AgGa2Si2As5 [Cc] was studied in DFT-r2SCAN, where its bulk modulus B_0 equals 73 GPa.
Within DFT-r2SCAN, rhombohedral LaAlF6 [R-3m] is found to have a shear modulus μ of 47 GPa and a tensile modulus of 124 GPa.
Within r²SCAN, at 300 K with vibrations, Cu4Cd2Zn [R-3] is found to have a vibrationally corrected r²SCAN volume at 300 K of 14.62 Å3/atom.
tetragonal Na2PbNiO4 [P4_122] (temperature: 300) was studied in Boltzmann equation in PET-OMat, on a structure that the potential relaxed and DFT didn't (remark: without scattering by spins), where its isotropic average of the lattice thermal conductivity κ_l at 300 K from MLP-based BTE calculations equals 3.54 W/mK, its largest principal value of the lattice thermal conductivity tensor at 300 K (machine learning interatomic potential, phonon BTE) equals 3.58 W/mK, its smallest eigenvalue of κ_lat (ML potential, phonon BTE, T = 300 K) equals 3.46 W/mK, its anisotropy factor κ_lat(max)/κ_lat(min) at T = 300 K from the BTE with MLIP force constants equals 1.04, its κ_L,avg (300 K, isotopically pure, BTE, MLIP) equals 3.55 W/mK and its a-axis lattice thermal conductivity at 300 K (BTE, machine-learned potential) equals 3.58 W/mK.